{"formula": "Ca2Pd3Ag", "sg": "R-3m", "xc": "rMS-RPBEl", "ΔH_f [eV/atom]": -0.57}
{"formula": "ordered ScAl0.5Ga0.5WO6", "sg": "P-3, #147", "xc": "evGW0@r2SCAN", "calculated band gap [eV]": 4.14}
{"formula": "Y-Zn-Sn compound YZnSn2", "sg": "P4/nmm, #129", "case": "-1% (001) biaxial strain", "xc": "DFT-r2SCAN", "remark": "without LO-TO splitting", "maximum zone-center phonon frequency (no LO-TO splitting) [1/cm]": 186}
{"formula": "BaNi2Si2O7", "sg": "I4/mmm, #139", "xc": "DFT-r2SCAN", "remark": "not the ground state", "highest spin magnetic moment among all atomic sites [μB]": 1.660}
{"formula": "Zr-Zn-Sn compound ZrZnSn2", "sg": "P4/mmm, #123", "xc": "PET-OMat-S (machine-learned potential)", "minimum optical phonon frequency ω_min at the Γ point (imaginary modes negative) [1/cm]": 65.07}
{"formula": "Ti-Fe-Pt compound TiFePt2", "sg": "Fmmm, #69", "xc": "r2SCAN+rVV10", "V/N [A^3/atom]": 14.3}
{"formula": "LaPtGe3", "sg": "I4mm", "case": "+3% uniaxial strain along [001], other dimensions held", "xc": "MACE-MPA-0 (machine-learned potential)", "remark": "without LO-TO splitting", "maximum zone-center phonon frequency (no LO-TO splitting) [1/cm]": 199}
{"formula": "barium titanium tin sulfide (Ba2TiSnS6)", "sg": "Fm-3m, #225", "xc": "MACE-MPA-0 (machine-learned potential)", "B_0 [GPa]": 66}
{"formula": "zirconium sulfide (ZrS3)", "sg": "P21/m, #11", "case": "-2.4% (001) biaxial strain", "xc": "r2SCAN+D3(BJ)", "calculated smallest valence-to-conduction band gap at the same k-point [eV]": 1.239, "observed": "unstrained ZrS3 (ZrSe3 type, P21/m): smallest direct gap 2.57 eV (single crystal, E perpendicular to b, optical absorption)"}
{"formula": "Mo-Ru-Co compound MoRu2Co", "sg": "P4/mmm, #123", "case": "cell parameters taken from TaRu2Co", "xc": "DFT (LDA)", "mean density of states in a window of roughly ±0.2 eV centred on E_F [states/eV per atom]": 0.890, "Fermi velocity averaged over the Fermi surface [10⁵ m/s]": 4.141, "highest spin magnetic moment among all atomic sites [μB]": 0.000}
{"formula": "MoPt", "sg": "Pmma", "case": "-1.6% biaxial strain in the (010) plane", "xc": "MS-PBEl", "calculated band gap [eV]": 0.00}
{"formula": "Mo2CrS2Se4", "sg": "P3m1", "xc": "DFT (LDA)", "remark": "not the ground state; doubtful", "calculated band gap [eV]": 0.00}
{"formula": "BTe", "sg": "Fmm2, #42", "xc": "r2SCAN+D3(BJ)", "calculated smallest valence-to-conduction band gap at the same k-point [eV]": 2.671}
{"formula": "Bi2OS2", "sg": "C2/m, #12", "xc": "HSE06+D3(BJ)", "remark": "without LO-TO splitting", "maximum zone-center phonon frequency (no LO-TO splitting) [1/cm]": 575}
{"formula": "ordered Cd0.6Zn0.4S0.2Te0.8", "sg": "Cm, #8", "case": "-3.6% (010) biaxial strain", "xc": "PBEsol+D3(BJ)", "calculated smallest valence-to-conduction band gap at the same k-point [eV]": 0.686}
{"formula": "Si5CGe4", "sg": "R3m", "case": "-2% uniaxial strain along [0001]", "xc": "SevenNet-l3i5 (machine-learned potential)", "minimum optical phonon frequency ω_min at the Γ point (imaginary modes negative) [1/cm]": 56.86}